Simulation summary

Sr₂ZrTiO₆ (I4/m, no. 87) by DFT (PBEsol) (remark: without LO-TO splitting) -> ω_max(Γ) 807 cm⁻¹
BaHCl (barium hydride chloride) (P6₃/mmc, no. 194) by DFT (PBEsol) -> lowest zone-centre optic mode frequency (negative when imaginary) 69.86 cm⁻¹
NbSiC₂ (P3m1, no. 156), +2% biaxial strain in the (0001) plane, other dimensions held by r2SCAN meta-GGA -> electronic density of states near the Fermi level (within about 0.2 eV) 0.301 states/eV per atom, strain energy per atom 13.37 meV/atom, avg. in-plane stress (+ = tension) 8.572 GPa
InGaAl2N4 (P1) by PET-OMAD-S (machine-learned potential) -> configurational energy (Pmm2 ordering taken as zero) 1.712 meV/atom
Ge₂ZrTiO₈ (P2, no. 3), -1.5% biaxial strain in the (001) plane by r2SCAN meta-GGA -> V/N 12 A^3/atom
MoPt2-type WPt₂ by r2SCAN meta-GGA -> formation enthalpy -0.3 eV atom⁻¹
WReS₆ (P4/m, no. 83) by MACE-MPA-0 (machine-learned potential) -> formation enthalpy -0.1 eV atom⁻¹
NiZnTi₂O₆ (R3, no. 146), -3% uniaxial strain along [1-100] by r2SCAN0 -> total magnetic moment per atom 0.2 μB/atom
HgZnTe2 (P-4m2), -0.75% uniaxial strain along [110] by DFT (PBEsol) -> V/N 31 A^3/atom
Pd4GeSi3 (R3) by DFT (PBE) -> electronic density of states near the Fermi level (within about 0.2 eV) 0.303 states/eV per atom
Sc₂GaN₃ (Immm, no. 71) by DFT (PBEsol) -> electron band mass 0.38 m0
cubic cesium tin bromide (Pm3̄m, no. 221), +1% biaxial strain in the (110) plane by DFT (PBEsol) (remark: doubtful: the gap is so narrow that the bands may be inverted) -> harmonic mean of the directional hole effective masses 0.031 m0
MoTe₂ (molybdenum ditelluride), nanosheet, -0.5% biaxial strain in its plane by MACE-MPA-0 (machine-learned potential) -> strain energy per atom 0.719 meV/atom, average in-plane stress (tensile positive) -0.635 N/m
TiMnGa2 (Cmmm) by SevenNet-l3i5 (machine-learned potential) -> V/N 14 A^3/atom
In₂GaAlSb₄ (R3m, no. 160), -0.5% uniaxial strain along [11-20] by PET-MAD-S 1.6 (machine-learned potential) -> V/N 32 A^3/atom
WMoO₆ (Cmm2, no. 35) by HSE06@PBE -> calculated E_g (direct) 2.757 eV